First-principles data

crystal & system & functional & remark & result \\
\hline
freestanding (111)-oriented monoclinic HfO2 (P21/c) thin film with a thickness of 5 cation layers & 2 O removed per 49 Å² of each surface, with 2 F added in place of each & r2SCAN on r2SCAN+rVV10 geometries & not checked against measurements & specific surface energy (mean of both faces, relative to the crystal and free HF and H2O at 0 K) 0.03 J/m²; relative energy (references: monoclinic P21/c bulk, free HF and free H2O, 0 K) 10.1 meV per cation; ΔE per O → 2 F exchange vs. the bare slab (HF in, H2O out, negative if favorable) -2.205 eV; vacuum-level difference ΔE_vac between the two sides (absolute value) 0.00 eV \\
isolated slab with 2 metal-atom layers built from bulk Fm-3m ZrO2 in the (111) orientation & adsorbates: none, symmetry: constrained & HSE06 on r2SCAN+rVV10 geometries & not checked against measurements; keeps its phase only while its symmetry is held & specific surface energy (mean of both faces) 0.94 J/m²; ΔE vs. bulk monoclinic (P21/c) 824.9 meV per cation; vacuum-level difference ΔE_vac between the two sides (absolute value) 0.00 eV \\
unsupported (101) nanosheet comprising 8 cationic layers of orthorhombic Pca21-Hf0.5Zr0.5O2 & polar axis c, Hf and Zr in alternate planes, with 1 × (O replaced by N on the positive face and O replaced by F on the negative face) per 37 Å² cell & r2SCAN on r2SCAN+rVV10 geometries & not checked against measurements & specific surface energy (mean of both faces, relative to the crystal and free HF and NH3 and H2O at 0 K) 1.89 J/m²; energy relative to the bulk monoclinic (P21/c) phase and free HF and NH3 and H2O at 0 K 598.3 meV per cation; parent-crystal ΔE vs. bulk monoclinic (P21/c) 54.6 meV per cation; energy change from the bare film (per pair of charges put on the faces, taking up HF and NH3 and giving off H2O, negative if favorable) -0.264 eV; ΔE_vac (P+ surface minus P− surface) -0.63 eV \\